DFT-LDA gives W₃Ta₇ (space group #12) (same cell size and shape as Nb₃Ta₇) a density of states N(E) averaged over approximately EF ± 0.2 eV of 1.038 states/eV per atom. DFT (PBEsol) predicts that ScInS₂ (space group #164) has a density of states N(E) averaged over approximately EF ± 0.2 eV of 0.085 states/eV per atom, an isotropic shear modulus μ (Hill approximation) of 23.00 GPa, a Young's modulus (Voigt–Reuss–Hill average) of 60.27 GPa, an elastic stiffness constant C11 of 91.60 GPa, an elastic stiffness constant C12 of 29.61 GPa and an elastic stiffness constant C13 of 30.86 GPa. DFT (PBEsol) predicts that Ba₂ScMoO₆ (space group #225) has a density of states N(E) averaged over approximately EF ± 0.2 eV of 0.291 states/eV per atom. optB88-vdW+SOC gives LaCoZn₃ (space group #221) (P = 10 GPa) a density of states N(E) averaged over approximately EF ± 0.2 eV of 0.758 states/eV per atom and a largest local spin magnetic moment μ_spin of 0.001 Bohr magnetons. HSE06 hybrid DFT predicts that BaAg₂Sn₃ (space group #191) (remark: doubtful: the k-mesh, or the interpolation on it, may be too coarse) has a density of states N(E) averaged over approximately EF ± 0.2 eV of 0.301 states/eV per atom. DFT (PBEsol) gives LaAgAsF (space group #129) a density of states N(E) averaged over approximately EF ± 0.2 eV of 0.029 states/eV per atom. rVV10 gives MnTaSe3 (space group P21/m) (at 2 GPa) a density of states N(E) averaged over approximately EF ± 0.2 eV of 0.515 states/eV per atom and a largest local spin magnetic moment μ_spin of 3.081 Bohr magnetons. r2SCAN meta-GGA gives WIrO₄ (space group #65) ((100) biaxial strain, ε∥ = +1%, ε⊥ = 0) a density of states N(E) averaged over approximately EF ± 0.2 eV of 0.243 states/eV per atom, a strain energy of 4.314 meV per atom and an average in-plane normal stress (+ tensile, − compressive) of 6.547 GPa.